Crystal & Case & Theory & Remark & ¹⁷O QCC (C_Q) [MHz] \\
\hline
underdense amorphous InGaZnO4 of density 5.53 g/cm³ & O atom (bonded to 3 Ga; 2.44 Å from the defect) at an O vacancy holding one H (charge +1; as H on metal; the missing O was bonded to 1 In, 1 Ga and 1 Zn; nearest metals Ga at 1.7 Å, Zn at 2.0 Å, In at 2.3 Å, Ga at 2.8 Å and Ga at 3.3 Å) & HSE06 on r2SCAN geometries & such values missed their lab check; a learned potential made the glass; includes a lasting rearrangement of the glass & 6.04 \\